Computed values

crystal	space group	method	remark	mixing energy relative to Pb2SeTe and Pb2STe in the P4/mmm structure [meV/atom]
Pb8SeS3Te4	I4/mmm	r2SCAN meta-GGA	doubtful: the cell and its end members may not have kept one structure	-0.533